Calculated properties

Crystal	Symmetry	System	Functional	Remark	Lattice thermal conductivity along b at 300 K by the Boltzmann equation in r2SCAN, with one element's mass changed [W/(m K)]	Lattice thermal conductivity along c at 300 K by the Boltzmann equation in r2SCAN, with one element's mass changed [W/(m K)]
Y2SiTe	R-3m	temperature: 300, mass of: Te, mass: 32.0	Boltzmann equation in r2SCAN, with Te's mass set to 32	without scattering by electrons; metallic, and in good metals electrons carry most of the heat; the lattice part leaves out scattering by electrons, so may be too high	15.12	11.26
Gd3As2Te	C2/m, monoclinic	temperature: 300, mass of: Te, mass: 74.9	Boltzmann equation in r2SCAN, with Te's mass set to 74.9	without scattering by electrons or spins; metallic, and in good metals electrons carry most of the heat; the lattice part leaves out scattering by electrons, so may be too high	8.56	9.36